Calculations on Ag6CdHg2Sn3S6Se6 (space group P1) with HSE yield a ΔE_mix vs. P1 Ag2HgSnS2Se2 and P1 Ag2CdSnS2Se2 of 0.249 meV per atom.